ordered BeZn0.5Hg0.5S2 (P-42m), (001) plane strained biaxially by +1%, remaining dimensions unchanged / HSE06 / calculated minimum direct band gap: 2.938 eV / energy relative to the unstrained structure: 1.931 meV per atom / average in-plane stress (σxx + σyy)/2 (tensile > 0): 1.664 GPa
SrLaAuSTe2 (Cmcm) / PBE0 / calculated minimum direct band gap: 2.076 eV
ordered Rb0.5K0.5LiSe (P4mm) / HSE06 / calculated minimum direct band gap: 3.404 eV
ordered In0.25Ga0.5Al0.25As (Cm), keeping the InGa2AlP4 lattice / DD-r2SCANH / calculated minimum direct band gap: 2.194 eV
S2 Se2 Sn1 W1 (P-6m2) / HSE06 / calculated minimum direct band gap: 1.503 eV / hole effective mass mh* harmonically averaged over directions: 0.819 mₑ
ordered Mg0.25Cd0.75Te (P-4m2) / r2SCAN+D4 / calculated minimum direct band gap: 1.541 eV
PNS (P32) / r2SCAN+D4 / calculated minimum direct band gap: 3.067 eV
ordered NaScS1.5Te0.5 (C2), keeping the Na2Al2S3Te lattice / HSE06 / calculated minimum direct band gap: 3.419 eV
Cd1 Mg2 Te6 Zn3 (P3m1), (0001) plane strained biaxially by +2.4%, remaining dimensions unchanged / r²SCAN / calculated minimum direct band gap: 1.510 eV
Ba1 O6 Pb1 W1 (P312), under 4 GPa / r²SCAN / calculated minimum direct band gap: 1.834 eV
YCuSe2 (C2/m) / SCAN0 / calculated minimum direct band gap: 2.950 eV
ordered In0.25Ga0.25Al0.5N (P-42m), under 10 GPa / r²SCAN / calculated minimum direct band gap: 2.672 eV